First-principles data

1. SnPd2BaSb(011) (P21/m): r2SCAN surface energy per unit area 0.80 J/m²
2. Rh2Pt3Se10(001) (C2/m): r2SCAN+rVV10 work function 5.75 eV
3. Heusler InZrNi2: r2SCAN ρ_calc 8.70 g/cm³, energy above the convex hull of competing phases -7 meV atom⁻¹, DOS at EF 0.80 per eV per atom
4. CrCd4In7Sn4As16 (I-4), (114) surface: r2SCAN surface energy per unit area 0.58 J/m²
5. In2Li2GeSe6(010) (Cc): r2SCAN surface energy per unit area 0.34 J/m²
6. VNdO3(010) (Pnma): r2SCAN+U+rVV10 surface energy per unit area 1.80 J/m²
7. ZnCs2Se2(010) (Ibam): the study of adsorption in HSE06+D4 (starting from r2SCAN+rVV10's structures) H adsorption energy (HSE06+D4) 1.78 eV
8. In4Pd15Tm (P4/mmm): r2SCAN (remark: 4f moments left out) net magnetization 0.00 μB/atom
9. Bi2Rb3I6Cl3(10-10) (P-3m1): r2SCAN+rVV10 (remark: perhaps lowered by a distortion) surface energy per unit area 0.14 J/m²
10. Zn2AcSr (Fm-3m): r2SCAN bulk modulus B0 37 GPa
11. Ti11O14(10-1) (C2/m): r2SCAN work function 2.39 eV
12. Ga2TeSe2 (I41md): the study of doping limits (r2SCAN+rVV10, against HSE06's band edges) n-type doping limit below the CBM 0.24 eV
13. Zr6N(11-21) (P-31m): r2SCAN surface energy per unit area 1.82 J/m²
14. Sc4Sb3Se (Cmmm): PBEsol weighted surface energy γ̄ (Wulff shape) 0.578 J/m², flatness of the equilibrium crystal habit 1, elongation of the equilibrium crystal shape 1.08, sphericity of the Wulff shape 0.81, E_form (5 nm NP) -1.036 eV/atom
15. Hg2Ti4N (Fd-3m), NM calculation: r2SCAN+rVV10 calculated energy gap 0.00 eV
16. Pt3CuAl (Cmmm), (100) surface, sites: 2: the study of adsorption in the RPA (on RPBE's orbitals and structures) E_top − E_other for CO (RPA, most favorable other site) 0.06 eV
17. IrCoSb4C6O6F26 (P1): r2SCAN+rVV10 net magnetization 0.00 μB/atom
18. Sn2MnO6 (P42/mnm), neutral missing Mn atom (v_{Mn}), Mn-rich growth conditions: r2SCAN+U energy of formation 11.71 eV
19. Al2Cu2SeS3 (C2): r2SCAN, without spin-orbit coupling, over all directions average electron effective mass 0.28 m_0
20. cubic pyrochlore Y2Ge2O7: HSE06 Nv*K* (electrons, HSE06) 1, minimum eigenvalue of the electron effective mass tensor at the HSE06 level 0.35 m_0, me* (HSE06, heaviest direction) 0.35 m_0, smallest HSE06 direct gap between the first and second conduction bands near the band edge 1.52 eV, assured n-type complexity factor calculated with the HSE06 hybrid functional 1, assured HSE06 electron DOS effective mass 0.34 m_0
21. rhodochrosite (MnCO3) (R-3c): r2SCAN+U+rVV10 shear modulus of elasticity 48 GPa, Young's modulus (Y) 127 GPa
22. ReGe2 (C2/m): r2SCAN average energy of a set of vacancies 2.51 eV
23. wadsleyite (Mg2SiO4) (Imma), interstitial C: r2SCAN effective volume of one added carbon atom 18.1 Å^3, change in total cell magnetisation on addition of one carbon atom 2 μ_B
24. Sc4TiN5 (I4/mmm), neutral N vacancy, N-rich: r2SCAN energy of formation 3.24 eV